formula; case; functional; remark; ΔE_rxn (species adsorbed separately) [eV]
Mo(CO)6* dissociation into Mo(CO)5* and CO* on Mo(110); -; r2SCAN+rVV10//rev-vdW-DF2; this method puts whole depositions too far uphill; -1.36
reaction Rh(hfac)* + O* → Rh(CF3C(O)CC(CF3)O)* + OH* on Rh(111); hfac: hexafluoroacetylacetonate; optB88-vdW//rev-vdW-DF2; this method puts whole depositions too far uphill; 0.32
the reaction Ru(C2H5)* → Ru(C2H4)* + H* on Ru(10-15); -; r2SCAN+rVV10//rev-vdW-DF2; this method puts whole depositions too far uphill; -0.44
CN* dissociation to C* and N* on the Ni/Si termination of NiSi(111); -; RPBE//rev-vdW-DF2; "not checked against measurements; the surface itself rearranges"; 0.26